Compound & Symmetry & System & Method & Remark & Result \\
\hline
WSr$_3$O$_6$ & Cc, No. 9 & conduction-band electrons & hybrid DFT (HSE06) & - & Seebeck coefficient at 300 K (doping 1e+18 per cm³) -605 μV/K; Seebeck coefficient at 300 K (doping 1e+19 per cm³) -408 μV/K; Seebeck coefficient at 300 K (doping 1e+20 per cm³) -220 μV/K; Seebeck coefficient at 300 K (doping 1e+21 per cm³) -69 μV/K \\
BiInO3 & Pna21 & - & DFT (r2SCAN) & - & compliances at 0 K (S11) 8.90 1/TPa; compliances at 0 K (S22) 7.55 1/TPa; compliances at 0 K (S33) 14.8 1/TPa; compliances at 0 K (S12) -2.65 1/TPa; compliances at 0 K (S13) -5.61 1/TPa; compliances at 0 K (S23) -2.23 1/TPa \\
Bi$_2$NdO$_4$Cl & P4/mmm, No. 123 & absolute temperature 600 K & DFT (r2SCAN) & - & lattice thermal conductivity within one 100 nm grain (a) 3.3 W/(m K); lattice thermal conductivity within one 100 nm grain (b) 3.3 W/(m K); lattice thermal conductivity within one 100 nm grain (c) 0.57 W/(m K) \\
CuLaSeS & P2$_1$/c, No. 14 & - & DFT (r2SCAN) & without LO-TO splitting & top optical phonon 287 cm⁻¹ \\